According to DFT-r2SCAN, LiB2 (P6/mmm) has a volume per atom of 8.8 Å³/atom.

At the r²SCANh level, Ga32As8P23N (P-42m) shows a volume per atom of 20.4 Å³/atom.

At the DFT-r2SCAN level, ScB3C3 (Pmm2) shows a volume per atom of 9.7 Å³/atom.

At the DFT-r2SCAN level, Be6BN4 (P-3m1) shows a volume per atom of 6.9 Å³/atom.

At the DFT-r2SCAN level, Er2RuSn2SiTe (P4/nmm) shows a volume per atom of 23.6 Å³/atom.

According to DFT-r2SCAN, AlFe2Ta4 (P6/mmm) has a volume per atom of 15.5 Å³/atom.

According to DFT-r2SCAN, Ta5Na2C6 (R-3m) has a volume per atom of 13.2 Å³/atom.

At the DFT-HSE06 level, BiAs3O6 (Pc) shows a volume per atom of 17.5 Å³/atom.

According to DFT-r2SCAN, Pb2AlZr4N2 (R3m) has a volume per atom of 19.6 Å³/atom.

According to DFT-r2SCAN, Rh3KO6 (P6_3/m) has a volume per atom of 15.4 Å³/atom.

At the r²SCAN+rVV10 level, AlMg2LiTe4 (I-42m) shows a volume per atom of 31.6 Å³/atom.

According to DFT-r2SCAN, Cu2Ta2CS2 (P-3m1) has a volume per atom of 14.2 Å³/atom.

At the r²SCAN+D4 level, Hf2Te3 (P3m1) shows a volume per atom of 27.4 Å³/atom.

At the DFT-r2SCAN level, Ga3Ir6Mn4 (I4/mmm) shows a volume per atom of 14.1 Å³/atom.

According to DFT-r2SCAN, Nb5In4CuO20 (P2/c) has a volume per atom of 11.8 Å³/atom.

According to DFT-r2SCAN, Zr2PtN2 (P-3m1) has a volume per atom of 15.1 Å³/atom.